{"formula": "YCoTiI₇", "sg": "P1̄", "xc": "r2SCAN+U+rVV10", "volume [Å³ per atom]": 36.4}
{"formula": "NiHfO₃", "sg": "R3c", "xc": "r2SCAN+U", "volume [Å³ per atom]": 11.2}
{"formula": "BeGa₂SiN₄", "sg": "Pc", "xc": "r2SCAN", "volume [Å³ per atom]": 9.9}
{"formula": "Nd₂Fe₂O₃Se₂", "sg": "I4/mmm", "xc": "r2SCAN", "volume [Å³ per atom]": 16.8}
{"formula": "NbSeO4", "sg": "P-1", "xc": "r2SCAN+rVV10", "volume [Å³ per atom]": 14.8}
{"formula": "ErZrSbO₅", "sg": "P2/c", "xc": "r2SCAN+rVV10", "volume [Å³ per atom]": 13.8}
{"formula": "NiB₈", "sg": "P1̄", "xc": "r2SCAN", "volume [Å³ per atom]": 7.4}
{"formula": "PdPt7", "sg": "Fm-3m", "xc": "r2SCAN", "volume [Å³ per atom]": 15.2}
{"formula": "FeCoAl₂", "sg": "P4/mmm", "xc": "PBEsol", "volume [Å³ per atom]": 11.4}
{"formula": "V₂OSe₂", "sg": "I4/mmm", "xc": "r2SCAN", "volume [Å³ per atom]": 19.2}
{"formula": "SrLaFe₄Si₄", "sg": "P4/mmm", "xc": "r2SCAN", "volume [Å³ per atom]": 17.4}
{"formula": "FeSc₂TaS₆", "sg": "P3̄1m", "xc": "HSE06", "volume [Å³ per atom]": 20.3}
{"formula": "VSI", "sg": "P21/m", "xc": "r2SCAN+rVV10", "volume [Å³ per atom]": 25.6}
{"formula": "Ti₂O₃(SO₄)", "sg": "Cccm", "xc": "r2SCAN+rVV10", "volume [Å³ per atom]": 12.9}
{"formula": "VAu", "sg": "P4/mmm", "xc": "r2SCAN", "volume [Å³ per atom]": 16.0}
{"formula": "CrGeO₃(OH)", "sg": "Cc", "xc": "r2SCAN", "volume [Å³ per atom]": 8.5}